compound; space group; system; method; result
VPt3; P63/mmc; spins ferromagnetic; DFT-r2SCAN; "lattice constant a 5.504 Å; lattice constant c 4.489 Å; density 17.94 g/cm³; mean distance to the nearest neighbour 2.716 Å"
intermetallic HfZrNb2Ga2; #123; -; DFT-PBEsol; volume 18 Å³/atom
CsAs4N3O6; #191; -; r2SCAN+D3(BJ); "onset of strong absorption (10 per μm) 4.194 eV; reflectance at 589 nm 11.05 %; refractive index at 589 nm 1.996; extinction coefficient at 589 nm 0.000; refractive index at 193 nm 2.170; extinction coefficient at 193 nm 0.767"
C6H2Cl2O4; P21/c; at 1.5 GPa; HSE06+D3(BJ); electron effective mass 2.72 m_e
magnesium ferrite (MgFe2O4); #74; -; DFT-PBEsol; "longitudinal speed of sound in a polycrystal 7.421 km/s; transverse speed of sound in a polycrystal 3.869 km/s; elastic Debye temperature 595.7 K"
La2MgN3; Immm; -; DFT-r2SCAN; "density 5.927 g/cm³; mean distance to the nearest neighbour 2.208 Å; lattice constant a 3.604 Å; lattice constant b 4.063 Å; lattice constant c 13.17 Å; mean distance from the Mg site to its 4 nearest neighbours 2.107 Å"
Y4HfRh5; P4/mmm; +1.5% uniaxial strain along [001]; DFT (LDA); density of states within about 0.2 eV of the Fermi level 0.485 states/eV per atom
zinc tungsten selenide (ZnWSe4); #9; -; PET-OMAD-S (machine-learned potential); "transverse speed of sound in a polycrystal 1.475 km/s; elastic Debye temperature 174.2 K"